Computed values

Experiment gives unstrained Fe2BaAs2 (phase not stated) a band gap of 0 eV (a metal, no gap).
Q: What does r2SCAN+SOC give for tetragonal Fe₂BaAs₂ (space group I4/mmm) (-0.8% axial strain in the [001] direction)?
A: The computed VBM–CBM gap is 0.00 eV.

Q: What does SevenNet-l3i5 (machine-learned potential) give for Zn₂Al₂La (space group P-3m1)?
A: The stiffness matrix element C11 is 78.88 GPa, the stiffness matrix element C12 is 40.39 GPa, the stiffness matrix element C13 is 52.37 GPa, the stiffness matrix element C33 is 85.10 GPa and the stiffness matrix element C44 is -7.96 GPa.

Q: What does PBE give for Hf₂SrCaO₆ (space group Pmm2) (remark: doubtful)?
A: The hole effective mass (harmonic mean over directions) is 1.903 m₀.

Task: estimate the PBE result for V2N (space group I41/amd) (+1.12% shear strain between [110] and [001]).
Answer: density of electronic states g(E) within roughly 0.2 eV on either side of the Fermi level 0.884 states/eV per atom